Calculated properties

gaseous Mg(OH)(OMe), name: hydroxo(methoxo)magnesium by G0W0@ωB97X-D3(BJ)//ωB97X-D3(BJ) (remark: not checked against measurements) => electron binding energy of occupied level 2, numbered downward from the highest with degenerate levels taken together 11.1 eV, electron binding energy of occupied level 3, numbered downward from the highest with degenerate levels taken together 14.9 eV, electron binding energy of occupied level 4, numbered downward from the highest with degenerate levels taken together 14.9 eV, electron binding energy of occupied level 5, numbered downward from the highest with degenerate levels taken together 16.2 eV, electron binding energy of occupied level 6, numbered downward from the highest with degenerate levels taken together 21.5 eV, electron binding energy of occupied level 7, numbered downward from the highest with degenerate levels taken together 29.5 eV
gaseous ZnCl(Me-amd), name: chloro(N,N'-dimethylacetamidinato)zinc by G0W0@ωB97X-D3(BJ)//ωB97X-D3(BJ) (remark: not checked against measurements) => electron binding energy of occupied level 2, numbered downward from the highest with degenerate levels taken together 10.3 eV, electron binding energy of occupied level 3, numbered downward from the highest with degenerate levels taken together 10.8 eV, electron binding energy of occupied level 4, numbered downward from the highest with degenerate levels taken together 10.9 eV, electron binding energy of occupied level 5, numbered downward from the highest with degenerate levels taken together 11.2 eV, electron binding energy of occupied level 6, numbered downward from the highest with degenerate levels taken together 12.0 eV, electron binding energy of occupied level 7, numbered downward from the highest with degenerate levels taken together 12.4 eV